HSE06 gives a Nb dopant on a Zn site in rock-salt ZnO (1/16 substitution) (remark: doubtful: the moment doesn't fit the electron count, so bands are partly filled on this k-mesh) a calculated widest gap in the density of states around EF of 2.523 eV, a calculated energy gap between occupied and unoccupied states of 0.000 eV, a net spin magnetization integrated over the cell of 2.75 μB and a maximum site-projected spin moment of 2.010 μB. Experiment gives undoped ZnO (hexagonal) a band gap of 3.3 eV (298 K, direct, approximate).
WC gives Ca4GaP in P4/mmm an electronic DOS in a window of about ±0.4 eV centered on the Fermi energy of 0.491 states/eV per atom.